DFT results

At the PET-OMat-S (machine-learned potential) level, a neutral Al vacancy (site 2 of 2) in MnZnAl4Te8 (P1) (28-atom cell, from the pure elements) shows a ΔE_f of 2.55 eV.

At the DFT (PBEsol) level, the (010) surface of FeB4 (Pnnm) (5.3 Å film) shows a nearest-neighbor distance averaged over all atoms of 1.729 Å, a film thickness measured between the outermost atomic centers of 4.638 Å and a minimum distance between any two atoms of 1.621 Å.

At the r2SCAN meta-GGA level, SrAgAs(11-20) surface (P63/mmc) (8.9 Å thick film) shows a theoretical E_g^dir of 0.470 eV.

According to WC, an ultrathin sheet of Ga2SeS has an ionisation energy of 5.91 eV.

At the PBE+D3(BJ) level, the point defect v_Se⁰ (site 2 of 3) in In3GaSe3S (P3m1) (supercell of 32 atoms) shows a theoretical largest spacing between adjacent energy levels near the Fermi level of 0.419 eV and a theoretical ε(lowest unoccupied) − ε(highest occupied) of 0.419 eV.

At the DFT (PBEsol) level, CdZnO2(11-20) surface (P3m1) (5.1 Å thick film) shows a nearest-neighbor distance averaged over all atoms of 1.950 Å, a film thickness measured between the outermost atomic centers of 3.604 Å and a minimum distance between any two atoms of 1.853 Å.

Experimentally, bulk Sc (P63/mmc) has a band gap of 0 eV (a metal, no gap). According to DFT (PBEsol), Sc(111) surface (Fm-3m) (5.4 Å thick film) has a theoretical VBM–CBM gap of 0.00 eV.

According to DFT (PBE), Pt5Cu3Al2 (C2/m) (remark: doubtful: it includes the strain energy of another functional's geometry) has a ΔH_f of -0.41 eV atom⁻¹.

According to PET-MAD-S 1.6+D3(BJ) (machine-learned potential), AlBN2(11-20) surface (P3m1) (12.8 Å thick film) has a surface energy γ of 0.89 J/m².

According to WC, NaFeAs (P4/nmm) has a ΔH_f of -0.24 eV atom⁻¹.

According to DFT (PBEsol), the point defect N_C (site 1 of 2) in 4H-SiC (doped at 1 in 16, biaxially strained by -1.6% in the (0001) plane) has an energy of substitution of -0.34 eV.

According to rev-vdW-DF2, an ultrathin sheet of CaCl2 (R-3m) (2L) has an ionisation energy of 8.17 eV.

According to SevenNet-l3i5 (machine-learned potential), a neutral H interstitial in matlockite (PbFCl) (P4/nmm) (24-atom cell, from the pure elements) has a ΔE_f of 1.27 eV.

At the PET-OMAD-S (machine-learned potential) level, the (0001) surface of Cu2Al3 (P-3m1) (15.2 Å film) shows a surface energy γ of 1.18 J/m².

At the PBE+D3(BJ) level, the point defect Bi_Se (next to 2 Ti and 1 Zr) in ZrTiSe4 (P2/m) (-1.5% equibiaxial strain parallel to (100), Bi doping level 25%) shows a density of states N(E) averaged over approximately E_F ± 0.4 eV of 0.547 states/eV per atom.

At the DFT (PBEsol) level, the point defect Mo_W⁰ (site 2 of 2) in W2MoN3 (Amm2) (supercell of 30 atoms) shows a density of states N(E) averaged over approximately E_F ± 0.4 eV of 0.527 states/eV per atom.

At the optB88-vdW level, WTiMoS6 (P3m1) shows a ΔH_f of -1.13 eV atom⁻¹.

At the DFT (PBEsol) level, the point defect Al_Ge in GeSi5 (P2/m) (on 1 of 4 sublattice sites) shows an energy of substitution of 0.83 eV.

At the r2SCAN meta-GGA level, Sc4In4AlGaN10 (Pm) shows a theoretical VBM–CBM gap of 2.18 eV.

According to DFT (PBE), the point defect Ge_Sb in KMgSb (P63mc) (on 1 of 8 sublattice sites) (remark: doubtful: the moment doesn't fit the electron count, so bands are partly filled on this k-mesh) has a net spin magnetic moment per cell of 0.556 μ_B and a largest local magnetic moment (spin contribution) of 0.304 μ_B.

According to PBE+D3(BJ), the point defect H_i⁰ in SnSSe (P3m1) (supercell of 36 atoms) has a greatest distance moved by any host atom of 0.385 Å.

According to HSE03, SnGeSiN4(010) surface (P21/m) (6.3 Å thick film) has an ionisation energy of 6.50 eV.

According to DFT-LDA, the point defect Te_In⁰ in InGa3TeSe3 (P3m1) (-0.75% biaxial strain in the (0001) plane of the ordered structure, 32-atom supercell) (remark: doubtful) has a net spin magnetic moment per cell of 0.000 μ_B and a largest local magnetic moment (spin contribution) of 0.000 μ_B.

According to DFT (PBEsol), Sc3Al2N5(100) surface (C2/m) (17.7 Å thick film) has an ionisation energy of 4.93 eV.